r2SCAN on HSE06 geometries run on wurtzite GaN (space group P63mc), Fe on Ga's site next to P on N's site, charge 0, spin 5/2, about C3v symmetry, nucleus: Ga with 3 N at 1.93 to 1.94 Å and 1 P at 2.22 Å, 3.69 Å from the atom with the most spin, mean of 3 alike (remark: the isotropic part lacks core polarization; in a test radical the isotropic part was over 25% off the all-electron value) finished: isotropic ⁶⁹Ga hyperfine coupling a = 5.04 MHz, axial ⁶⁹Ga hyperfine coupling b (A∥ = a + 2b) = 1.52 MHz
r2SCAN on HSE06 geometries run on β-Ga₂O₃, Si-Mg pair (SiGa–MgGa), charge +1, spin 1/2, on the Ga site with 4 O at a mean 1.84 Å and the Ga site with 6 O at a mean 2.00 Å, about C1 symmetry, nucleus: Ga with 4 O at 1.83 to 1.87 Å, 4.36 Å from the atom with the most spin (remark: the isotropic part lacks core polarization; in a test radical the isotropic part was over 25% off the all-electron value) finished: isotropic ⁶⁹Ga hyperfine coupling a = -10.8 MHz, axial ⁶⁹Ga hyperfine coupling b (A∥ = a + 2b) = 1.45 MHz
PBEsol on HSE06 geometries run on zinc-blende GaAs (space group F-43m), N on As's site next to Si on Ga's site, charge 0, spin 1/2, about Cs symmetry, nucleus: Ga with 4 As at 2.44 to 2.51 Å, 4.3 Å from the atom with the most spin, mean of 2 alike (remark: this charge is never the stable one; probably depends on the cell's size; rough, as it's sensitive to the k-mesh; the isotropic part lacks core polarization) finished: isotropic ⁶⁹Ga hyperfine coupling a = 197 MHz, axial ⁶⁹Ga hyperfine coupling b (A∥ = a + 2b) = 3.73 MHz